Calculated properties

Crystal  Case  Method  Remark  Result
α-cristobalite SiO2(101) with a single-silanol density of 4.9 nm⁻²  band of the Si-O stretch of OH bonded to Si (mixed with the bend of OH bonded to Si; motion of the slab's own bonds; 5 modes per cell) at the reacting site before the step O-H* + Ru(EtCp)(dmpd) → O-Ru(dmpd)* + EtCpH (dmpd = 2,4-dimethylpentadienyl), cell covering 1.6 square nanometres  r²SCAN+rVV10  not checked against measurements  out-of-plane IR intensity per cell 370 km/mol
hydroxylated monoclinic HfO2(-111), with 2.3 terminal OH and 2.3 bridging OH per nm²  Ti atom (bonded to 4 O, and to O of the surface) of intact adsorbed Ti(OMe)4, coverage 0.76 per nm²  HSE06 ΔSCF on r²SCAN+rVV10 geometries  not checked against measurements; a bond of the surface opens; less sure, as electrons probably drifted into a level that the hole pulls down; less sure for a transition metal in a compound  core-level Ti 2p3/2 binding-energy shift (relative to Ti bonded to 4 O in gaseous Ti(OMe)4) 0.74 eV